Computed values

compound  space group  system  functional  remark  result
amorphous In-Ga-Zn oxide (In:Ga:Zn = 1:4:1)  -  O atom (bonded to 1 In and 2 Ga at 1.85 to 2.18 Å), defect-free, quenched sample 3  HSE06 on r²SCAN geometries  such values missed their lab check; a learned potential made the glass  ¹⁷O quadrupole coupling constant (C_Q) 6.58 MHz
diamond cubic Si  Fd-3m, No. 227  In_Si-S_Si associate, charge 0, spin 1/2, about C3v symmetry, nucleus: Si with 4 Si at 2.36 Å, 4.49 Å from the atom with the most spin, mean of 3 alike  PBEsol on HSE06 geometries  probably depends on the cell's size; the isotropic part lacks core polarization  ²⁹Si Fermi contact term -11.3 MHz; anisotropic ²⁹Si hyperfine constant b (A∥ = a + 2b) 0.03 MHz
amorphous 1:3:2 indium-gallium-zinc oxide  -  Ga atom (neighbours O at 1.85, 1.87, 1.92 and 1.97 Å; H at 1.75 Å; nearest metal Zn at 2.86 Å; 1.75 Å from the defect) at interstitial H (charge -1; as H on metal; nearest metals Ga at 1.8 Å, Zn at 1.8 Å, Zn at 2.8 Å, In at 2.9 Å and Ga at 3.1 Å)  LAK on r²SCAN geometries  such values missed their lab check; a learned potential made the glass; usually not the lowest form at this charge  ⁷¹Ga NMR quadrupolar coupling parameter C_Q 7.2 MHz; electric-field-gradient (EFG) asymmetry η 0.49
B-Nb2O5  C2/c  B on O's site, on the 8f site with 2 Nb neighbours at a mean 1.94 Å  DD-RSH-CAM  a lower state may be missing; an unsure finite-size correction  ZPL (h⁺ capture at q = +4) 3.71 eV; Franck-Condon shift d_FC for capture of a hole by a center of charge +4 1.09 eV; mean phonon energy E_ph for capture of a hole by the +4 charge state 96 meV; lower bound on the electron–phonon coupling strength (Huang–Rhys S) for hole capture at defect charge +4 11.4; classical activation barrier to radiationless hole capture at a centre of charge +4 1.58 eV; photoluminescence peak energy for radiative recombination of a valence-band hole with the defect in charge state +4 2.62 eV
polar Pca2_1 Hf0.5Zr0.5O2(001) slab between the N faces of two TiN(111) electrodes shorted together  -  8 cation layers, ordered alloy, rock-salt TiN pseudomorphic to the film, abrupt, single domain, P = 0 for cubic fluorite, 1/2 O vacancy per outermost top-interface cation, P pointing away from the top interface  RPBE on r²SCAN+rVV10 geometries  the same calculation in HSE06 missed its lab check  φ_Bn at the interface where P points from the electrode into the film 2.22 eV; Schottky barrier for electrons Φ_Bn (P toward the contact) 3.99 eV; hole barrier Φ_h at the interface with negative bound polarization charge 2.01 eV; hole SBH at the interface on the head side of the polarization vector 0.23 eV
hydroxylated hexagonal La2O3(0001) surface at a coverage of 10.0 OH nm⁻²  -  surface O atom (bonded to 3 La, and to Al of the adsorbate; 0.3 Å below the adsorbate-free surface's top heavy atom) beside the adsorbed product of the step O-H* + AlCl3 → O-AlCl2* + HCl, 0.83 nm⁻² coverage  r²SCAN+rVV10  one of several forms of this termination; the surface is metastable, as it has a lower form; the product may have lower forms  O-La bond length (min) 2.45 Å; maximum bond distance r_max(O–La) 3.07 Å; d(O–Al_ads) 1.71 Å
a-HfO2 with OH coverage of 6.7 nm⁻²  -  C atom (in C12H33HfN4; bonded to 3 H and N; one of 4 alike) of reacted Hf(NEtMe)4 (turned into C12H33HfN4 (with H from the slab, on O)), 0.42 nm⁻² coverage  PBEsol ΔSCF on r²SCAN+rVV10 geometries  not checked against measurements; one small patch, and a learned potential made the glass; other products may be lower  core-level C 1s binding-energy shift relative to C bonded to 3 H and N in gaseous Hf(NEtMe)4, a mean over 4 such atoms -1.20 eV
an O vacancy near the interface of amorphous HfO2 on monolayer WS2  -  6.1 Å into the amorphous HfO2 from interface 1, at a site bonded to 3 Hf  HSE06+D3(BJ)  one site in one model; one charge is only metastable; includes a wider rearrangement of the stack; not converged with the cell's size; a lower structure may be missing; this method missed its lab check; includes rebonding  mass-weighted displacement ΔQ between charge states +2 and 0 25.5 amu^½ Å
gas-phase reaction MoCl5 + Si(OH)(NH2)3 → Mo(OSi(NH2)3)Cl4 + HCl  -  second reactant: a molecular model of a silanol on nitride; surface modeled: silicon nitride  ωB97X-D3(BJ)  another of the model's groups binds in the highest saddle, which may lie too low  doublet TS entropy relative to isolated reactants (T = 298 K, p = 1 bar) -211.8 J/(mol K); ZPVE term in the enthalpy barrier for the doublet channel with respect to infinitely separated reactants -3.5 kJ mol⁻¹
F on O's site in amorphous In-Ga-Zn oxide (In:Ga:Zn = 1:1:2)  -  at an O site originally bonded to Zn at 1.93 Å, Zn at 2.01 Å, In at 2.08 Å, Zn at 2.11 Å, Fermi level at the conduction band minimum, against ½F2 and ½O2  HISS  a learned potential made the glass; not checked against measurements; one site in one model; includes a lasting rearrangement of the glass  E_form, charge state +1 -0.61 eV
α-cristobalite SiO2(101) with 4.9 single silanols per nm²  -  reaction O-Zr(NMe2)3* + NH2 → O-Zr(NMe2)2(NMeCH2)* + NH3 (hydrogen abstraction by a radical; following O-H* + Zr(NMe2)4 → O-Zr(NMe2)3* + HNMe2; the grafted Zr is bonded to one O and one OH of the surface), 1.63 nm² cell  HSE06-D3(BJ)//r²SCAN+rVV10  not checked against measurements; the starting surface has a lower form  adsorption energy before reaction (negative if bound) -0.08 eV; overall reaction energy, from separated reactants to separated products -0.99 eV; reaction energy to the adsorbed product state, referenced to the separated reactants, before desorption -1.14 eV; energy required to desorb the gaseous product 0.14 eV
the gas-phase dissociative ionization e⁻ + VCl3(NEt2) → VCl2(NEt2) + Cl⁺ + 2 e⁻  -  -  B2GP-PLYP-D3(BJ)//ωB97X-D3(BJ)  not checked against measurements; spin-contaminated; a structure keeps a stray imaginary mode  0 K thermochemical threshold energy 15.63 eV
In-Ga-O in the amorphous phase (In:Ga at. ratio 1:5)  -  O atom (bonded to 3 Ga; 3.08 Å from the defect) at interstitial H (charge -1; as a hydroxyl; nearest metals Ga at 2.2 Å, Ga at 2.4 Å, In at 2.7 Å, In at 3.0 Å and Ga at 3.2 Å)  r2SCAN  not checked against measurements; a learned potential made the glass; metals trap two of the electrons, and in HSE06 such forms are almost never as stable as charge +1; includes a lasting rearrangement of the glass; without the cell's charged background, about 0.2 eV higher per unit of positive charge; with the core hole its sign may differ  O 1s binding energy shift without final-state effects, relative to the O average in the defect-free film 0.42 eV; O 1s binding energy shift in the initial-state approximation, relative to the same atom without the defect -0.10 eV
interstitial H near the pseudomorphic In0.5Ga0.5As/InP(001) interface  -  7.0 Å into the InP from interface 1, bonded to 1 P at charge +1, bonded to 1 In at charge -1, Fermi level at the VBM of In0.5Ga0.5As, against H2 molecules  HSE06  one site in one model; its depth differs with its charge; not checked against measurements  E_form(q = +1) 0.58 eV; E_form(q = -1) 2.25 eV
HfSi grown by three-step thermal ALD on Si-terminated HfSi(210) (indexed with b < c < a) from Hf(N(CH3)2)4, SiHCl3 and H2 in that order  -  doses: 10 Pa for 2 s then 100 Pa for 10 s then 100 Pa for 10 s, with 5 s purges  a mean-field microkinetic model on RPBE//rev-vdW-DF2 (worse than guessing on published processes)  this model missed its lab check; growth from the precursor alone may be false; the model has no sink for the precursor's carbon, so any that stays limits growth; some by-products' volatility is assumed; saturation is unsure, as dense layers rebuild the surface; no growth of HfSi; that may be false, as this functional puts deposition too far uphill  net Hf loading per cycle at T = 400 °C 0.00 atoms/nm²; net Si loading per cycle at T = 400 °C 0.00 atoms/nm²
β-Si3N4  P63/m  P on Si's site next to a vacancy of N, on the N site with 3 Si neighbours at a mean 1.74 Å, net spin 1 μB at charge +1 and 0 μB at charge 0  r2SCAN  one charge is never the lowest (negative U); such values missed their lab check  emission FWHM at 0 K for electron capture in charge state +1 0.59 eV
Ga-Zn-O in the amorphous phase (Ga:Zn at. ratio 1:2)  -  H atom (of a hydroxyl; nearest O at 0.983 and 2.09 Å; its O has Ga at 1.94 Å (which has 4 O), Zn at 2.04 Å (4 O), Zn at 2.10 Å (4 O)) at interstitial H (charge -1; as a hydroxyl; nearest metals Ga at 2.3 Å, Zn at 2.4 Å, Zn at 2.6 Å, Zn at 2.7 Å and Zn at 3.0 Å)  r2SCAN  such values missed their lab check, which had only other elements; a learned potential made the glass; metals trap two of the electrons, and in HSE06 such forms are almost never as stable as charge +1; includes a lasting rearrangement of the glass  NQCC C_Q for ²H 0.248 MHz; electric-field-gradient (EFG) asymmetry η 0.02
bare NiAl(110)  -  ordered monolayer of the carboxylic acid C9H18O2 (R-COOH → RCOO* + ½ H2, R = octyl), 3.46 molecules per nm², 2 per cell  rev-vdW-DF2  -  number of gauche dihedrals in the tail chains 0 per cell; average number of bonds between adsorbate and surface, N_b 2 per molecule; mean bonding distance between oxygen in the molecule and aluminum in the surface 1.90 Å
(0001) face of wurtzite-structure ZnO after hydroxylation, carrying 5.6 OH bridges per nm²  -  N atom (in C4H12InN2; bonded to 2 C and In, and to Zn of the surface) of the adsorbed product of the step O-H* + In(NMe2)3 → O-In(NMe2)2* + HNMe2, 0.92 nm⁻² coverage  HSE06 ΔSCF on r²SCAN+rVV10 geometries  not checked against measurements; the slab has an unscreened polarization field; the product may have lower forms  core-level N 1s binding-energy shift (relative to N bonded to 2 C and In in gaseous In(NMe2)3) -1.95 eV
AlV2C  P63/mmc, No. 194  vacancy-assisted Hf migration, on the Al sublattice, in a pair with one Al vacancy  optB86b-vdW on r²SCAN geometries  the same calculation in r2SCAN missed its lab check; diffusion in real samples may be far faster  activation energy of diffusion with equilibrium vacancies, referenced to bulk Al 3.71 eV
cubic GaAs  -  Be_Ga-V_As associate, charge +1, spin 1/2, about Cs symmetry, nucleus: Ga with 3 As at 2.45 to 2.46 Å, with the most spin  DD-PBE0 on HSE06 geometries  this charge is never the stable one; the isotropic part lacks core polarization  isotropic hyperfine parameter a(⁶⁹Ga) 756 MHz; Ga-69 dipolar hyperfine constant A_dip (A∥ = A_iso + 2A_dip) 66.5 MHz
gaseous RuO(OH)  -  name: hydroxooxoruthenium  binary-encounter-Bethe (BEB) theory on G0W0 levels//ωB97X-D3(BJ)  not checked against measurements; a ground state's spin is unsure  electron-impact ionisation rate coefficient for Maxwellian electrons at kT = 2 eV 4.2e-16 m³/s; electron-impact ionisation rate coefficient for Maxwellian electrons at kT = 3 eV 2.7e-15 m³/s; electron-impact ionisation rate coefficient for Maxwellian electrons at kT = 5 eV 1.5e-14 m³/s; electron-impact ionisation rate coefficient for Maxwellian electrons at kT = 10 eV 7e-14 m³/s
polar o-HfO2 co-doped on the cation sublattice with Ca (6.25%) and Ta (12.5%)  -  mechanically free, single Hf26Ta4Ca2O64 SQS, monodomain, long axis as 1, polarization as 3, sign of P taken from the fluorite reference  r2SCAN  not checked against measurements; the atoms moved further after the cell was relaxed, which leaves some stress  C11 345 GPa; C22 391 GPa; C33 378 GPa; C23 127 GPa; C13 98 GPa; C12 132 GPa
Ga-Zn-O in the amorphous phase (Ga:Zn at. ratio 2:1)  -  Ga atom (bonded to 4 O at 1.82 to 1.88 Å) (the 2nd highest in coupling of 4 such), pristine structure from quench run 3  r2SCAN  such values missed their lab check; a learned potential made the glass; the sign means little, as η is near 1  ⁷¹Ga NMR quadrupolar coupling parameter C_Q -13.0 MHz; electric-field-gradient (EFG) asymmetry η 0.90
TiSi  Pnma, No. 62  vacancy-assisted Rh migration, replacing silicon, paired with a silicon vacancy, with b < c < a  RPBE on r²SCAN geometries  the same calculation in r2SCAN missed its lab check; an upper bound  activation energy of diffusion at a fixed vacancy concentration 1.83 eV
TS3 (aqueous Si–Ge cleavage by NH2O⁻, SiH2(OH)-GeH3 cluster model of SiGe)  -  3 further explicit waters, etchant at 1 mol/L, associative path; at this point: H transfer  B3LYP-D4/C-PCM  -  Si–Ge distance to the leaving group 4.106 Å; unsigned wavenumber of the imaginary mode 1365 cm^-1
bare RuAl(110) surface  -  N atom (bonded to 2 H and C, and to Ru of the surface) of intact adsorbed EtNH2, 1.00 nm⁻² coverage  PBEsol ΔSCF on r²SCAN+rVV10 geometries  its lab check passed, but had no case like this  N 1s core-level binding energy (CLBE, Fermi-level reference, aligned to one measured peak) 400.03 eV
clean Pt(111)  -  F atom (in F5W; bonded to W; F-W 1.87 Å) of the adsorbed product of the step WF6 → WF5* + F*, 0.94 nm⁻² coverage  r²SCAN on r²SCAN+rVV10 geometries  the program warned about the relaxation's electronic state; the product may have lower forms; a charge-transfer final state, so the main line may lie higher  Bader atomic charge q(F) in the core-hole final state, hole charge counted 0.03 e; adsorbate Bader electron gain in the core-hole state (overstates charge transfer) 0.81
hexagonal GaN  -  S_N-V_Ga associate, net spin moment: 2 μB for charge 0, 1 μB for charge -1  HSE06  such values missed their lab check  emission FWHM at 0 K for electron capture in charge state 0 0.41 eV; emission FWHM at 0 K for hole capture in charge state -1 0.37 eV
fcc Au  -  V_Au-mediated Ta_Au diffusion, path: the lowest for long-range travel  PBEsol  -  E_m 1.92 eV
free-standing TiO2 in the rutile structure (P42/mnm, (110) slab, thickness = 6 cation layers)  -  1 La_Ti and 1 H_i in a bare 2×1 cell of 38 Å², dopants in the innermost layers  r²SCAN+rVV10  not checked against measurements  mean Δ bond vector, doped vs undoped, cation layer 1 from the surface, symmetrized over both faces 0.04 Å; mean Δ bond vector, doped vs undoped, cation layer 2 from the surface, symmetrized over both faces 0.10 Å; mean Δ bond vector, doped vs undoped, cation layer 3 from the surface, symmetrized over both faces 0.30 Å
subsurface O_i at the N-terminated ε-TaN(10-11) surface  -  weakest-bound O at 9.5 atoms/nm² (8/cell), most stable subsurface site at depth ≤ 2.15 Å, others still adsorbed  rev-vdW-DF2  the layer reconstructs the surface, and other reconstructions may be lower; a whole plane shifted sideways, so it may depend on the slab's size  maximal host-lattice displacement u_max produced jointly by all O atoms in the cell 1.18 Å; O-induced host strain energy (supercell total for all O atoms) 12.90 eV